When La4GeAsN (space group #63) is calculated with r²SCAN+rVV10, the electric field gradient Vzz at Ge is -4.62 ×10²¹ V/m², the asymmetry parameter of the electric field gradient at Ge is 0.29, the magnitude of the Ge quadrupole coupling constant is 21.9 MHz, the highest NQR transition frequency for Ge is 3.62 MHz, the electric field gradient Vzz at As is -5.90 ×10²¹ V/m² and the asymmetry parameter of the electric field gradient at As is 0.55.

We ran r²SCAN on Pt3Ga (space group #140) and found that its electric field gradient Vzz at Ga is -3.93 ×10²¹ V/m², its asymmetry parameter of the electric field gradient at Ga is 0.00, its magnitude of the Ga quadrupole coupling constant is 16.2 MHz and its highest NQR transition frequency for Ga is 8.12 MHz.

We ran r²SCAN on CuP3O9 (space group #19) and found that its electric field gradient Vzz at Cu is 2.58 ×10²¹ V/m², its asymmetry parameter of the electric field gradient at Cu is 0.53, its magnitude of the Cu quadrupole coupling constant is 13.7 MHz and its highest NQR transition frequency for Cu is 7.19 MHz.

When Nb12Al3Sn (space group #47) is calculated with r²SCAN, the electric field gradient Vzz at Sn is 1.83 ×10²¹ V/m² and the asymmetry parameter of the electric field gradient at Sn is 0.86.

We ran r²SCAN on YPdAs (space group #186) and found that its electric field gradient Vzz at Y is 0.46 ×10²¹ V/m², its asymmetry parameter of the electric field gradient at Y is 0.00, its electric field gradient Vzz at As is -2.81 ×10²¹ V/m², its asymmetry parameter of the electric field gradient at As is 0.00, its magnitude of the As quadrupole coupling constant is 21.1 MHz and its highest NQR transition frequency for As is 10.6 MHz.

When C8H2CdCl2O4 (space group #14) is calculated with r²SCAN+rVV10, the electric field gradient Vzz at Cd is 3.68 ×10²¹ V/m² and the asymmetry parameter of the electric field gradient at Cd is 0.69.

We ran r²SCAN on Sc6As2P3Se (space group C2/m) and found that its electric field gradient Vzz at As is 0.26 ×10²¹ V/m², its asymmetry parameter of the electric field gradient at As is 0.33, its magnitude of the As quadrupole coupling constant is 1.95 MHz, its highest NQR transition frequency for As is 0.994 MHz, its electric field gradient Vzz at Se is -1.32 ×10²¹ V/m² and its asymmetry parameter of the electric field gradient at Se is 0.70.

When Ca2NiPd3 (space group R-3m) is calculated with r²SCAN, the electric field gradient Vzz at Ca is -0.16 ×10²¹ V/m², the asymmetry parameter of the electric field gradient at Ca is 0.00, the magnitude of the Ca quadrupole coupling constant is 0.158 MHz, the highest NQR transition frequency for Ca is 0.034 MHz, the electric field gradient Vzz at Ni is -1.05 ×10²¹ V/m² and the asymmetry parameter of the electric field gradient at Ni is 0.00.

When Y2Rh5CuB2 (space group P4/mbm) is calculated with r²SCAN, the electric field gradient Vzz at B is 0.35 ×10²¹ V/m², the asymmetry parameter of the electric field gradient at B is 0.65, the magnitude of the B quadrupole coupling constant is 0.344 MHz and the highest NQR transition frequency for B is 0.184 MHz.

When KTi2F7 (space group #10) is calculated with r²SCAN+U, the electric field gradient Vzz at K is -2.05 ×10²¹ V/m², the asymmetry parameter of the electric field gradient at K is 0.60, the magnitude of the K quadrupole coupling constant is 2.98 MHz, the highest NQR transition frequency for K is 1.58 MHz, the electric field gradient Vzz at Ti is 7.27 ×10²¹ V/m² and the asymmetry parameter of the electric field gradient at Ti is 0.08.

We ran r²SCAN on ZnInPS (space group #160) and found that its electric field gradient Vzz at Zn is -3.75 ×10²¹ V/m², its asymmetry parameter of the electric field gradient at Zn is 0.00, its magnitude of the Zn quadrupole coupling constant is 11.1 MHz, its highest NQR transition frequency for Zn is 3.32 MHz, its electric field gradient Vzz at In is 11.7 ×10²¹ V/m² and its asymmetry parameter of the electric field gradient at In is 0.00.

We ran r²SCAN+rVV10 on NaPbAcCl6 (space group #102) and found that its electric field gradient Vzz at Na is 0.147 ×10²¹ V/m², its asymmetry parameter of the electric field gradient at Na is 0.98, its magnitude of the Na quadrupole coupling constant is 0.371 MHz, its highest NQR transition frequency for Na is 0.213 MHz, its electric field gradient Vzz at Pb is 5.70 ×10²¹ V/m² and its asymmetry parameter of the electric field gradient at Pb is 0.51.

When Ba2Ir2In (space group C2/c) is calculated with r²SCAN, the electric field gradient Vzz at Ba is 14.2 ×10²¹ V/m², the asymmetry parameter of the electric field gradient at Ba is 0.95, the magnitude of the Ba quadrupole coupling constant is 81.1 MHz, the highest NQR transition frequency for Ba is 46.2 MHz, the electric field gradient Vzz at In is -13.6 ×10²¹ V/m² and the asymmetry parameter of the electric field gradient at In is 0.62.

We ran r²SCAN on Rb4BaU3O12 (space group #229) and found that its electric field gradient Vzz at Rb is 4.56 ×10²¹ V/m², its asymmetry parameter of the electric field gradient at Rb is 0.00, its magnitude of the Rb quadrupole coupling constant is 14.7 MHz, its highest NQR transition frequency for Rb is 7.36 MHz, its electric field gradient Vzz at Ba is 0.00 ×10²¹ V/m² and its electric field gradient Vzz at U is 41.7 ×10²¹ V/m².

When monoclinic CoSb2 is calculated with r²SCAN, the electric field gradient Vzz at Co is -2.92 ×10²¹ V/m², the asymmetry parameter of the electric field gradient at Co is 0.81, the magnitude of the Co quadrupole coupling constant is 29.6 MHz and the highest NQR transition frequency for Co is 5.91 MHz.

When Sc4Ru3Sn (space group #166) is calculated with r²SCAN, the electric field gradient Vzz at Sn is -0.86 ×10²¹ V/m² and the asymmetry parameter of the electric field gradient at Sn is 0.00.